First-principles data

| Crystal | Symmetry | Case | Method | Remark | Result | lab value |
|---|---|---|---|---|---|---|
| scandium | Fm-3m, No. 225 | substitutional Hf dopant, substitution level 1/27 | PBEsol | - | substitution energy 0.06 eV | - |
| CdI2-type magnesium iodide | P-3m1, No. 164 | 2D form, 3 ML | HSE06@PBE | - | calculated band gap 4.56 eV | - |
| zinc telluride | - | neutral O interstitial, 32-atom cell, chemical potentials of the pure elements | PBE | - | defect formation energy -0.16 eV | - |
| C₂MoSi | P6₃mc, No. 186 | - | PBE | - | lattice constant a 3.113 Å; lattice constant c 11.19 Å | - |
| Nb2W3 | Fmmm | neutral W vacancy (14-fold site), 35-atom cell, Nb-rich | r2SCAN | - | defect formation energy 4.18 eV | - |
| rhombohedral gallium trifluoride | - | Co substituting for Ga, substitution level 1/8 | HSE06 | doubtful | calculated widest gap near the Fermi level 2.638 eV | undoped GaF3 (rhombohedral, R-3c): band gap = 9.6 eV |
| ordered In₀.₂₅Ga₀.₇₅As₀.₂₅P₀.₂₅Sb₀.₅ | Cm, No. 8 | (010) surface, film thickness 10.5 Å | r2SCAN | doubtful: it includes the strain energy of another functional's geometry | surface energy 0.55 J/m2 | - |
| BrGaS | Pmmn, No. 59 | 2D form, 1L nanosheet | PBE+D3(BJ) | - | mean distance to the nearest neighbour 2.462 Å; height between the outermost atoms 5.613 Å; lattice constant a 3.541 Å; lattice constant b 5.009 Å | - |
| ordered Hf₀.₅Ti₀.₅Ge₀.₅Si₁.₅ | C2, No. 5 | (100) surface, film thickness 6.4 Å | r2SCAN | - | surface energy 1.75 J/m2 | - |
| CeCo2Si2 | I4/mmm | (100) surface, 3.9 Å film | r2SCAN | - | ionization energy 4.11 eV | - |
| BiNa | - | (110) thin film, approx. thickness: 14 Å, orientation: {100} (parent cubic basis), substitution: K for outermost Na | WC | doubtful | density of states within about 0.2 eV of the Fermi level 0.478 states/eV per atom | - |
| SnMoS4 | P-6m2 | neutral Sn interstitial, 24-atom cell | HSE06 | - | calculated widest gap near the Fermi level 0.409 eV; calculated gap between filled and empty levels 0.000 eV | - |